Computed values

Crystal  Symmetry  Functional  Result
RhTcNaP2  I-4m2  r²SCAN  reflectance at 450 nm 44 %; reflectance at 550 nm 49 %; reflectance at 633 nm 45 %; reflectance at 650 nm 44 %
IrNbTa2  P42/mmc  r²SCAN  formation enthalpy -0.5 eV/atom